DFT results

NaTlCl4 (I41/a)
functional: r²SCAN+rVV10 shifted to the HSE06 gap
E_onset (direct absorption, α = 1/μm): 3.36 eV
calculated absorption onset relative to the band gap: 0.02 eV
E_onset (direct absorption, α = 10/μm): 3.82 eV
direct contribution to the absorption coefficient at 589 nm: 0.00 per μm
maximum theoretical PV efficiency for a 0.5-micrometer-thick absorber (direct absorption only): 1.9 %

ZnSiF6·6H2O (R-3)
functional: r²SCAN+rVV10 shifted to the HSE06 gap
E_onset (direct absorption, α = 1/μm): 8.19 eV
calculated absorption onset relative to the band gap: 0.79 eV
E_onset (direct absorption, α = 10/μm): 9.97 eV
direct contribution to the absorption coefficient at 589 nm: 0.00 per μm
maximum theoretical PV efficiency for a 0.5-micrometer-thick absorber (direct absorption only): 0.0 %

Am(HF)(BF4)2F (P21/m)
functional: r²SCAN shifted to the HSE06 gap
E_onset (direct absorption, α = 1/μm): 3.50 eV
calculated absorption onset relative to the band gap: 0.00 eV
E_onset (direct absorption, α = 10/μm): 3.77 eV
direct contribution to the absorption coefficient at 589 nm: 0.00 per μm
maximum theoretical PV efficiency for a 0.5-micrometer-thick absorber (direct absorption only): 1.0 %

KLaMgS3 (Pnma)
functional: r²SCAN+rVV10 shifted to the HSE06 gap
E_onset (direct absorption, α = 1/μm): 3.83 eV
calculated absorption onset relative to the band gap: 0.23 eV
E_onset (direct absorption, α = 10/μm): 4.26 eV
direct contribution to the absorption coefficient at 589 nm: 0.00 per μm
maximum theoretical PV efficiency for a 0.5-micrometer-thick absorber (direct absorption only): 0.2 %

Fr2Ga2As2O7 (Imm2)
functional: r²SCAN shifted to the HSE06 gap
E_onset (direct absorption, α = 1/μm): 4.96 eV
calculated absorption onset relative to the band gap: 0.14 eV
E_onset (direct absorption, α = 10/μm): 5.39 eV
direct contribution to the absorption coefficient at 589 nm: 0.00 per μm
maximum theoretical PV efficiency for a 0.5-micrometer-thick absorber (direct absorption only): 0.0 %

Sr2Sn(OH)8 (P21/c)
functional: r²SCAN+rVV10 shifted to the HSE06 gap
E_onset (direct absorption, α = 1/μm): 6.06 eV
calculated absorption onset relative to the band gap: 0.31 eV
E_onset (direct absorption, α = 10/μm): 6.85 eV
direct contribution to the absorption coefficient at 589 nm: 0.00 per μm
maximum theoretical PV efficiency for a 0.5-micrometer-thick absorber (direct absorption only): 0.0 %

NaH2PO4·2H2O (P212121)
functional: r²SCAN shifted to the HSE06 gap
E_onset (direct absorption, α = 1/μm): 7.90 eV
calculated absorption onset relative to the band gap: 0.66 eV
E_onset (direct absorption, α = 10/μm): 8.97 eV
direct contribution to the absorption coefficient at 589 nm: 0.00 per μm
maximum theoretical PV efficiency for a 0.5-micrometer-thick absorber (direct absorption only): 0.0 %

Na2CaThF8 (I-4m2)
functional: r²SCAN shifted to the HSE06 gap
E_onset (direct absorption, α = 1/μm): 9.38 eV
calculated absorption onset relative to the band gap: 0.23 eV
E_onset (direct absorption, α = 10/μm): 9.53 eV
direct contribution to the absorption coefficient at 589 nm: 0.00 per μm
maximum theoretical PV efficiency for a 0.5-micrometer-thick absorber (direct absorption only): 0.0 %

K2PuCl4F2 (C2/m)
functional: r²SCAN+rVV10 shifted to the HSE06 gap
E_onset (direct absorption, α = 1/μm): 3.10 eV
calculated absorption onset relative to the band gap: 0.21 eV
E_onset (direct absorption, α = 10/μm): 5.64 eV
direct contribution to the absorption coefficient at 589 nm: 0.00 per μm
maximum theoretical PV efficiency for a 0.5-micrometer-thick absorber (direct absorption only): 1.9 %

GaAsO4 (gallium arsenate) (Cmcm)
functional: r²SCAN shifted to the HSE06 gap
E_onset (direct absorption, α = 1/μm): 4.30 eV
calculated absorption onset relative to the band gap: 0.29 eV
E_onset (direct absorption, α = 10/μm): 5.72 eV
direct contribution to the absorption coefficient at 589 nm: 0.00 per μm
maximum theoretical PV efficiency for a 0.5-micrometer-thick absorber (direct absorption only): 0.0 %

K3Nd2TmSe6 (C2/m)
functional: r²SCAN+rVV10 shifted to the HSE06 gap
remark: 4f levels left out
E_onset (direct absorption, α = 1/μm): 3.34 eV
calculated absorption onset relative to the band gap: 0.68 eV
E_onset (direct absorption, α = 10/μm): 3.46 eV
direct contribution to the absorption coefficient at 589 nm: 0.00 per μm
maximum theoretical PV efficiency for a 0.5-micrometer-thick absorber (direct absorption only): 1.7 %

GaAlO3 (Pna21)
functional: r²SCAN shifted to the HSE06 gap
E_onset (direct absorption, α = 1/μm): 5.33 eV
calculated absorption onset relative to the band gap: 0.05 eV
E_onset (direct absorption, α = 10/μm): 6.49 eV
direct contribution to the absorption coefficient at 589 nm: 0.00 per μm
maximum theoretical PV efficiency for a 0.5-micrometer-thick absorber (direct absorption only): 0.0 %

Li5CuS3 (C2/c)
functional: r²SCAN shifted to the HSE06 gap
E_onset (direct absorption, α = 1/μm): 3.52 eV
calculated absorption onset relative to the band gap: 0.06 eV
E_onset (direct absorption, α = 10/μm): 3.96 eV
direct contribution to the absorption coefficient at 589 nm: 0.00 per μm
maximum theoretical PV efficiency for a 0.5-micrometer-thick absorber (direct absorption only): 1.2 %

KNa2In3Cl6 (C2/m)
functional: r²SCAN+rVV10 shifted to the HSE06 gap
E_onset (direct absorption, α = 1/μm): 3.53 eV
calculated absorption onset relative to the band gap: 0.14 eV
E_onset (direct absorption, α = 10/μm): 3.80 eV
direct contribution to the absorption coefficient at 589 nm: 0.00 per μm
maximum theoretical PV efficiency for a 0.5-micrometer-thick absorber (direct absorption only): 1.0 %

Mg14ZnVO16 (P4/mmm)
functional: r²SCAN+U shifted to the HSE06 gap
E_onset (direct absorption, α = 1/μm): 5.12 eV
calculated absorption onset relative to the band gap: 2.23 eV
E_onset (direct absorption, α = 10/μm): 5.19 eV
direct contribution to the absorption coefficient at 589 nm: 0.00 per μm
maximum theoretical PV efficiency for a 0.5-micrometer-thick absorber (direct absorption only): 0.2 %

La2ZnMnO6 (R-3)
functional: r²SCAN+U shifted to the HSE06 gap
E_onset (direct absorption, α = 1/μm): 3.60 eV
calculated absorption onset relative to the band gap: 0.01 eV
E_onset (direct absorption, α = 10/μm): 3.86 eV
direct contribution to the absorption coefficient at 589 nm: 0.00 per μm
maximum theoretical PV efficiency for a 0.5-micrometer-thick absorber (direct absorption only): 0.9 %